Computed values

r2SCAN meta-GGA gives Mn2IrPd2Be (Pm) a highest magnetic moment on any atom of 3.70 μ_B, a saturation magnetization of 0.03 T, an abs(P(E_F)) of 16 % and an E(lowest non-FM order) − E(FM) of -147.1 meV per magnetic atom. diffusion Monte Carlo on cohesion (with LDA's fixed nodes) gives ilmenite sodium antimonate an E_coh (DMC) of 4.30 eV/atom. r2SCAN meta-GGA gives ordered Sr0.5Ca0.5Sn2 (P-3m1) a formation enthalpy of -0.54 eV/atom. r2SCAN meta-GGA gives Ca3MgFe4Sn12 (P42/mmc) a modulus of elasticity in shear of 28 GPa and an elastic modulus of 73 GPa. r2SCAN+U gives CuMgFeO3 (P21/m) a formation enthalpy of -1.85 eV/atom. r2SCAN meta-GGA gives Ca5Nb3O12 (P21/c) a highest magnetic moment on any atom of 0.33 μ_B, a saturation magnetization of 0.00 T and an E(lowest non-FM order) − E(FM) of -2 meV per magnetic atom. r2SCAN meta-GGA predicts that CeTaC2 (R-3m) has a modulus of elasticity in shear of 147 GPa and an elastic modulus of 360 GPa. r2SCAN+rVV10 predicts that WSb2F (C2/m) has a highest magnetic moment on any atom of 0.10 μ_B, a saturation magnetization of 0.01 T, an abs(P(E_F)) of 35 % and an E(lowest non-FM order) − E(FM) of 17 meV per magnetic atom. r2SCAN+U predicts that Zr11VO24 (P1) (remark: the magnetic order is undecided) has a total magnetic moment per atom of 0.03 μB/atom. r2SCAN meta-GGA gives Co5Pt2Ga (Amm2) a formation enthalpy of -0.09 eV/atom. r2SCAN meta-GGA gives K2Hg(TeO3)2 (P-1) a calculated band-gap energy of 3.09 eV. r2SCAN meta-GGA gives Mn2Fe3 (Cmme) (remark: the magnetic order is undecided) a highest magnetic moment on any atom of 3.50 μ_B, a saturation magnetization of 0.00 T, an abs(P(E_F)) of 0.00 % and an E(lowest non-FM order) − E(FM) of -52 meV per magnetic atom. r2SCAN+rVV10 gives HgSnAs2 (I-42d) a cell volume per atom of 28.1 Å^3/atom. r2SCAN meta-GGA predicts that BaFeTe3 (P21/c) has a formation enthalpy of -0.82 eV/atom. r2SCAN+rVV10 gives KCuTe3 (P21/m) a mass per unit volume of 4.83 g cm⁻³, a decomposition energy ΔE_d (compound minus competing phases) of 175 meV/atom, a crystal binding energy relative to isolated atoms of 2.80 eV/atom and an electronic density of states at the Fermi level N(E_F) of 0.28 per eV per atom. r2SCAN+rVV10 gives BiAuO(SO4) (P-1) a mass per unit volume of 7.51 g cm⁻³, a decomposition energy ΔE_d (compound minus competing phases) of 111 meV/atom and a crystal binding energy relative to isolated atoms of 4.12 eV/atom. r2SCAN meta-GGA predicts that Fe3CoAl4 (P4/mmm) has a highest magnetic moment on any atom of 2.03 μ_B, a saturation magnetization of 0.12 T and an abs(P(E_F)) of 11 %. diffusion Monte Carlo on cohesion (with LDA's fixed nodes, against r2SCAN) gives orthorhombic silicon disulfide (Ibam) a cohesive energy correction ΔE_coh from diffusion quantum Monte Carlo of -0.01 eV/atom. r2SCAN meta-GGA predicts that CoIr (P63/mmc) has a cell volume per atom of 12.9 Å^3/atom. r2SCAN meta-GGA predicts that KFe4O8 (I4/m) has a formation enthalpy of -1.54 eV/atom. r2SCAN meta-GGA gives Ba3NiPd5 (P-3m1) a total magnetic moment per atom of 0.00 μB/atom. r2SCAN meta-GGA predicts that CaMoFe (Pmmn) (remark: the magnetic order is undecided) has a highest magnetic moment on any atom of 2.92 μ_B, a saturation magnetization of 0.00 T, an abs(P(E_F)) of 0.00 % and an E(lowest non-FM order) − E(FM) of -3 meV per magnetic atom. r2SCAN meta-GGA predicts that TaCrC (R-3m) has a mass per unit volume of 10.88 g cm⁻³, a decomposition energy ΔE_d (compound minus competing phases) of 178 meV/atom, a crystal binding energy relative to isolated atoms of 6.63 eV/atom and an electronic density of states at the Fermi level N(E_F) of 0.20 per eV per atom. r2SCAN+U+rVV10 predicts that Bi2VO4 (I4/mmm) has a formation enthalpy of -1.46 eV/atom. r2SCAN meta-GGA predicts that SrTiNb2N5 (Immm) has a cell volume per atom of 13.1 Å^3/atom. r2SCAN meta-GGA gives the (001) NaMn2NS surface (P4mm) (remark: may be polar) a γ_surf of 0.56 J m-2. r2SCAN meta-GGA predicts that the (001) Li5MgMn2N3S surface (Pc) (remark: perhaps lowered by a distortion) has a γ_surf of 1.05 J m-2. r2SCAN meta-GGA gives ScMo2N3 (P3m1) a total magnetic moment per atom of 0.00 μB/atom. r2SCAN+rVV10 predicts that Y2MgZrTe6 (P2) (no spin) has a mass per unit volume of 5.43 g cm⁻³ and a crystal binding energy relative to isolated atoms of 4.46 eV/atom. r2SCAN+U predicts that MgAs2O6 (P-31m) has a bulk modulus B_0 of 152 GPa. r2SCAN+U predicts that NiPd2F6 (P21) has a mass per unit volume of 5.48 g cm⁻³ and a decomposition energy ΔE_d (compound minus competing phases) of 14 meV/atom. r2SCAN meta-GGA predicts that the (11-20) LuTaRu4Sn2 surface (R-3m) has a workfunction of 4.19 eV.